Simulation summary

O interstitial in amorphous In-Ga-O (In:Ga = 1:5), at a site where it rests at charge 0 as a peroxide ion, with O bonded to Ga at 1.88 Å, Ga at 1.96 Å, and O bonded to Ga at 1.87 Å, Fermi level at the conduction band minimum, against ½O2 / r2SCAN meta-GGA (remark: a learned potential made the glass; not checked against measurements, and a related check on crystals missed; one site in one model) / charged-state formation energy (q = 0): 1.10 eV / charged-state formation energy (q = -2): -0.99 eV
amorphous In-Ga-Zn oxide (In:Ga:Zn = 3:2:1), H atom (of a hydroxyl; nearest O at 0.985 and 1.75 Å; its O has In at 2.15 Å (which has 6 O), In at 2.19 Å (5 O), Zn at 2.42 Å (5 O)) at interstitial H (charge +1; as a hydroxyl; nearest metals In at 2.4 Å, In at 2.6 Å, Ga at 2.6 Å, Ga at 2.6 Å and Zn at 2.7 Å) / r2SCAN meta-GGA (remark: such values missed their lab check, which had only other elements; a learned potential made the glass) / ²H quadrupolar coupling constant (C_Q): 0.232 MHz / quadrupolar asymmetry parameter ηQ: 0.07
gas-phase reaction Al(CH3CH(CH3)O)(CH3)2 + Si(NH2)4 → Al(CH3CH(CH3)O)(CH3)(NH2) + Si(CH3)(NH2)3, second reactant: a molecular model of an amino group; surface modeled: silicon nitride / transition-state theory with Eckart tunneling on PW6B95-D3(BJ)//ωB97X-D3(BJ) (remark: not checked against measurements; the pair has a much lower bound form, so the molecule may stay on the site instead; another of the model's groups binds in the highest saddle, which may lie too low) / log10 of the high-pressure-limit rate constant (cm³ molecule⁻¹ s⁻¹) at 100 °C: -20.9 / log10 of the high-pressure-limit rate constant (cm³ molecule⁻¹ s⁻¹) at 200 °C: -20.2 / log10 of the high-pressure-limit rate constant (cm³ molecule⁻¹ s⁻¹) at 300 °C: -19.7 / log10 of the high-pressure-limit rate constant (cm³ molecule⁻¹ s⁻¹) at 400 °C: -19.4
ordered Ga₀.₁₂₅Al₀.₈₇₅N (Cm), nickel incorporated on the gallium sublattice, an ordered alloy / HSE06 hybrid DFT (remark: less sure for a partly filled d or f shell; the host's gap may be too narrow; this method missed its lab check) / (+/0) CTL above the VBM: 0.14 eV / (+/0) CTL below the CBM: 5.09 eV / (0/-) CTL above the VBM: 2.16 eV / (0/-) CTL below the CBM: 3.07 eV / (-/2-) CTL above the VBM: 4.81 eV / (-/2-) CTL below the CBM: 0.42 eV
adsorbed Br₂ on the hydroxylated (1̄11) surface of monoclinic HfO₂, with 2.3 terminal and 2.3 bridging OH groups per nm², coverage 0.76 per nm², intact / RPBE-D3//r²SCAN+rVV10 (remark: not checked against measurements) / adsorption energy E_ads (negative = exothermic): -0.77 eV
amorphous multicomponent oxide with In, Ga and Zn cations in a mole ratio of 1:2:1, O atom (bonded to 2 In, 1 Ga and 1 Zn at 1.89 to 2.32 Å), defect-free, quenched sample 4 / LAK on r²SCAN geometries (remark: such values missed their lab check; a learned potential made the glass) / ¹⁷O quadrupolar coupling constant C_Q: -3.70 MHz
α-cristobalite SiO₂(101) slab with single (Q3) silanols at a coverage of 4.9 nm⁻², C atom (in C7H12HfNS; bonded to H, 2 C and Hf; one of 5 alike) of the adsorbed product of the step O-Hf(C5H5)(NMe2)2* + H2S → O-Hf(C5H5)(NMe2)(SH)* + HNMe2 (earlier: HfCp(NMe2)3 binds at O-H and loses NMe2 as HNMe2), coverage 0.61 per nm² / r²SCAN on r²SCAN+rVV10 geometries (remark: the product may have lower forms) / net Bader charge of the carbon atom in the ground state: -0.13 e / Bader charge on core-ionised C, counting the hole's positive charge: -1.28 e / screening electrons gained by the adsorbate with the core hole (Bader count, which overstates charge transfer): 0.11 / initial-state C 1s CLS range over like atoms (max − min): 0.12 eV
amorphous Al2O3 with 7.2 OH per nm², reaction [C6H5S]* + Mo(CO)6 → [C6H5S]Mo(CO)5* + CO at a full inhibitor layer of benzenethiol (bound by PhSH + OH* → C6H5S* + H2O; 2.7 per nm²), less one molecule per cell,, 1.11 nm² cell, gas at 10 Pa / transition-state theory on rev-vdW-DF2//r²SCAN+rVV10 (remark: not checked against measurements; one patch of a glass that a learned potential made; the slab has a lower form; with estimated vibrations) / Arrhenius activation energy of the surface reaction starting from the adsorbed state at 250 °C: 1.09 eV / log10 of the rate constant from the adsorbed state in s⁻¹ at 250 °C: 2.6 / log10 of the backward rate constant (s⁻¹) at 250 °C: 6.8 / log10 of the reactive sticking probability at 250 °C: -10.0
(2×1) Si(001) with H termination everywhere else, band of the Si-H stretch of SiH bonded to three Si (one mode per cell) at the reacting site after the step Si2H6(g) → Si2H5* + H* (at the two atoms of one dimer (bare Si and bare Si)), 2.4 nm² cell / GGA-PBEsol (remark: not checked against measurements; the product may have lower forms; rough, from few k-points) / absolute IR intensity A per cell (E ∥ surface, both directions summed): 14 km/mol
gas-phase ion-pair formation e⁻ + GaMe2(nPr) → GaMe(nPr)⁺ + CH3⁻ + e⁻ / PBE0-D3(BJ)//ωB97X-D3(BJ) (remark: not checked against measurements) / Eth (thermochemical, 0 K): 8.92 eV
gas-phase dissociative ionization e⁻ + Bi(OtBu) → Bi + OtBu⁺ (rearranged) + 2 e⁻ / PBE0-D3(BJ)//ωB97X-D3(BJ) (remark: not checked against measurements) / Eth (thermochemical, 0 K): 8.15 eV
gas-phase dissociation InMe(nPr) → In(nPr) + CH3 / ωB97M-V//ωB97X-D3(BJ) (remark: not checked against measurements) / bond dissociation energy at 0 K: 1.18 eV